the second transition state in the aqueous cleavage of the In-O bond of In(OH)F(H2O)-OIn(OH)2(H2O) (a cluster model of In2O3) by H2O2 (keeping its O-O bond), 3 further explicit waters, etchant at 1 mol/L, a path on which the metal first binds the new group; at this point: In-O breaks / ωB97M-V/SMD//B3LYP-D4 / In-O WBO (bond to leaving group) 0.07 / IAO partial charge of the central In 1.62 e / net atomic charge of the leaving O from IAO population analysis -0.91 e
third transition state in the aqueous cleavage of the In-O bond of In(OH)2(H2O)-OZn(OH)(H2O)2 (a cluster model of an oxide of In, Ga, Zn or Sn, such as IGZO or ITO) by H2O2 (keeping its O-O bond), 3 further explicit waters, etchant at 1 mol/L, a path on which the metal first binds the new group; at this point: In-O breaks / ωB97M-V/SMD//B3LYP-D4 / In-O WBO (bond to leaving group) 0.09 / IAO partial charge of the central In 1.52 e / net atomic charge of the leaving O from IAO population analysis -1.05 e
second transition state in the aqueous cleavage of the In-O bond of In(OH)2(H2O)-OSi(OH)3 (a cluster model of a silicate of In) by HF2⁻, 3 further explicit waters, etchant at 1 mol/L, a path on which the metal first binds the new group; at this point: In-F forms / ωB97M-V/SMD//B3LYP-D4 / In-O WBO (bond to leaving group) 0.45 / IAO partial charge of the central In 1.55 e / net atomic charge of the leaving O from IAO population analysis -1.05 e / Wiberg index for the partially formed In-F bond 0.15
water-solvated InF₂(H₂O)-OIn(OH)₂(H₂O), before the bond indicated by the dash is attacked / ωB97M-V/SMD//B3LYP-D4 / In-O WBO (bond to leaving group) 0.42 / IAO partial charge of the central In 1.76 e / net atomic charge of the leaving O from IAO population analysis -0.90 e / E_HOMO -10.895 eV / lowest unoccupied molecular orbital (LUMO) energy (state may be diffuse) -0.275 eV
second transition state for In–O bond cleavage in InCl₂(H₂O)-OIn(OH)₂(H₂O) (In₂O₃ cluster model) by HCl in aqueous solution, 3 further explicit waters, etchant at 1 mol/L, its parts already together, a path on which the metal first binds the new group; at this point: In-O breaks / ωB97M-V/SMD//B3LYP-D4 / In-O WBO (bond to leaving group) 0.06 / IAO partial charge of the central In 1.21 e / net atomic charge of the leaving O from IAO population analysis -0.91 e